Computed values

When KSbSe2 (space group #15) is calculated with AM05 (remark: doubtful: it includes the strain energy of another functional's geometry), the formation energy is -0.7 eV/atom. When Zn3Ga2Se6 (space group R3) (-1% uniaxial strain along [0001]) is calculated with PET-OMAD-S (machine-learned potential), the volume is 23 Å³/atom. When Ga2Al2AsSb3 (space group P3m1) is calculated with DFT-LDA, the bulk modulus is 59 GPa. We ran OFR2 on Rh7Ga (space group Fm-3m) and found that its density of states within about 0.2 eV of the Fermi level is 1.047 states/eV per atom. We ran DFT (PBEsol) on Ga2InLaPt (space group #22) and found that its computed band gap is 0.0 eV. When KTlSe3 (space group Cmc21) is calculated with PET-OMAD-S (machine-learned potential), the bulk modulus is 21 GPa. We ran DFT (PBEsol) on CaHg (space group #63) (in the unit cell of CaZn) (remark: without LO-TO splitting) and found that its highest zone-center phonon is 203 cm-1. We ran LAK on K2TeCl4I2 (space group I4/m) and found that its electron effective mass is 0.65 m_e. When NbAu4 (space group I4/m) (-1.6% uniaxial strain along [001]) is calculated with HSEsol, the volume is 17 Å³/atom. We ran MACE-MPA-0 (machine-learned potential) on Y4Ti4SiGe3 (space group I4mm) and found that its shear modulus (Hill average) is 54.19 GPa, its Young's modulus (Hill average) is 133.6 GPa, its highest zone-centre vibration of the computed cell is 269.7 cm⁻¹, its energy of mixing from YTiGe and YTiSi in the P4/nmm structure is 0.540 meV/atom, its Poisson's ratio (Hill average) is 0.233 and its longitudinal speed of sound in a polycrystal is 5.423 km/s. When Al2InS3 (space group #12) is calculated with HSE06+D3(BJ), the computed band gap is 2.2 eV. When CdCsF4Tl (space group #107) is calculated with WC, the formation energy is -2.2 eV/atom.